First-principles data

chalcopyrite BeCN2 [I-42d]
functional: r2SCAN+rVV10
density ρ: 3.35 g/cm3
cohesive energy: 5.83 eV atom⁻¹

L10 FePd [P4/mmm]
functional: r2SCAN
net magnetization: 1.75 Bohr magnetons per atom
experimental value: FePd (disordered fcc, Fm-3m): saturation moment per atom 1.5 μB (298 K, atomically disordered)

LiSr2Be(B2O5)(BO3) [P2_1/c]
functional: r2SCAN
density ρ: 3.40 g/cm3
energy above the lowest-energy combination of other phases: 1 meV/atom
cohesive energy: 6.27 eV atom⁻¹

cubic Laves phase CaRh2
functional: anisotropic Eliashberg theory in r2SCAN
superconducting transition temperature from anisotropic Eliashberg theory with the r2SCAN functional: 16.7 K
experimental value: superconducting temperature 6.4 K (C15)

KC4N3 [R32]
functional: HSE06+D3
E_form: 0.16 eV atom⁻¹

DyOs3B2 [P6/mmm]
functional: r2SCAN
atomic volume: 13.3 Å³ per atom

Hg3HfCl6 [P-1]
functional: HSE06+D3
atomic volume: 26.2 Å³ per atom

Rb2PdH3 [Immm]
functional: r2SCAN+rVV10
atomic volume: 18.5 Å³ per atom

Ba(N3)Cl [P2_1/m]
functional: r2SCAN
clamped-ion dielectric permittivity ε(∞): 3.13

BaSrBiTaO6 [Pc]
functional: HSE06
E_form: -2.57 eV atom⁻¹

AgGaBr4 [I4_1/a]
functional: r2SCAN+rVV10
E_form: -0.77 eV atom⁻¹

RbCuO [I4/mmm]
functional: r2SCAN+rVV10
E_form: -1.07 eV atom⁻¹